InB3O6 (C2, monoclinic), interstitial copper atom (Cu(i)); the study of a defect (r2SCAN, against HSE06's band edges, with one trapped carrier's self-interaction removed); defect's formation energy in mid-gap, under the growth that favours it 0.84 eV; mid-gap cost of interstitial Cu from its element 0.84 eV
BaGa2As2 (P21/c), interstitial H; the study of a defect (r2SCAN, against HSE06's band edges); defect's formation energy in mid-gap, under the growth that favours it 1.40 eV
WO3 (P21/c), interstitial Li; the study of a defect (r2SCAN, against HSE06's band edges); defect's formation energy in mid-gap, under the growth that favours it -1.15 eV; interstitial's formation energy in mid-gap, from its element -3.87 eV
PtPbBr6 (C2/c, monoclinic), ruthenium dopant on a platinum site (RuPt); the study of a defect (r2SCAN+rVV10, against HSE06's band edges); defect's formation energy in mid-gap, under the growth that favours it 0.40 eV
wurtzite-stannite MgCu2SiS4, interstitial sodium atom (Na(i)); the study of a defect (r2SCAN, against HSE06's band edges); defect's formation energy in mid-gap, under the growth that favours it 2.24 eV; interstitial's formation energy in mid-gap, from its element 0.38 eV
fergusonite LuNbO4 (C2/c), interstitial Li; the study of a defect (r2SCAN, against HSE06's band edges, with one trapped carrier's self-interaction removed); defect's formation energy in mid-gap, under the growth that favours it -0.04 eV; interstitial's formation energy in mid-gap, from its element -1.49 eV
stannite CZGS, niobium dopant on a copper site (NbCu); the study of a defect (r2SCAN, against HSE06's band edges); defect's formation energy in mid-gap, under the growth that favours it 3.52 eV
MgGeAs2 (I-42d), Sb on Ge's site; the study of a defect (r2SCAN, against HSE06's band edges); defect's formation energy in mid-gap, under the growth that favours it 0.76 eV
InAsS3 (Cmc21, orthorhombic), interstitial oxygen atom (O(i)); the study of a defect (r2SCAN+rVV10, against HSE06's band edges); defect's formation energy in mid-gap, under the growth that favours it 1.10 eV; interstitial's formation energy in mid-gap, from its element -0.90 eV
BiGa2P (I-42d, tetragonal), interstitial hydrogen atom (H(i)); the study of a defect (r2SCAN+rVV10, against HSE06's band edges); defect's formation energy in mid-gap, under the growth that favours it 1.80 eV
MgCd4Se5 (I-4), interstitial N; the study of a defect (r2SCAN+rVV10, against HSE06's band edges); defect's formation energy in mid-gap, under the growth that favours it 4.25 eV; interstitial's formation energy in mid-gap, from its element 3.22 eV
ordered Mg0.5Zn0.5Se (Pmn21, orthorhombic), phosphorus dopant on a selenium site (PSe); the study of a defect (r2SCAN+rVV10, against HSE06's band edges, with one trapped carrier's self-interaction removed); defect's formation energy in mid-gap, under the growth that favours it 0.77 eV; defect's formation energy in mid-gap on its cheapest site, under the growth that favours it 0.77 eV